With rev-vdW-DF2, we obtain for the (11-20) surface of eta-Hf3N2 (R-3m) (11.2 Å film) a work function φ of 3.36 eV.
Calculations on an atomically thin sheet of HfSnS$_2$Se$_2$ (Cm) (1-layer-thick film) with LDA yield a work function φ of 6.03 eV.
With PBEsol, we obtain for the (1 1 0) facet of HfZrC$_2$ (P4/mmm) (9.4 Å thick) a work function φ of 4.02 eV.
With PBE, we obtain for a neutral Se vacancy in a sheet of Sc2SeTe2 (35-atom cell) (remark: doubtful) a work function φ of 4.64 eV.
With RPBE, we obtain for the (11-20) facet of CaAl$_2$Si$_2$ (P-3m1) (6.2 Å thick) a work function φ of 4.07 eV.
Calculations on a sheet of Ti3ZrSe7Te with PBE (remark: doubtful) yield a work function φ of 5.21 eV.
Calculations on the (1 1 0) facet of CsCl-type RhAl (6.4 Å thick) with PBE yield a work function φ of 4.74 eV.
Calculations on a thin film exposing the (010) face of ZrSi (t ≈ 8 Å, outermost Si atoms replaced with Sn) with PBEsol yield a work function φ of 4.23 eV.
With PBE, we obtain for the (0 0 1) facet of B33 ZrNi (Cmcm) (4.1 Å thick) a work function φ of 3.91 eV.
With PBE, we obtain for the (0 0 1) facet of FeB-type HfSi (Pnma) (5.2 Å thick) a work function φ of 4.15 eV.
Calculations on the (0001) surface of Ir2ZnSi2 (P-3m1) (5.5 Å film) with PBE yield a work function φ of 5.05 eV.
With PBEsol, we obtain for the (0 1 0) facet of oP10-CrB$_4$ (5.4 Å thick) a work function φ of 5.86 eV.